Simulation summary

[r²SCAN+SOC] Ir2Rh3(010) surface (space group P21/m), slab thickness = 5.7 Å: work function = 5.14 eV
[DFT (r2SCAN)] MgLa2Y (space group C2/m), (100) surface, 13.1 Å film: work function = 3.05 eV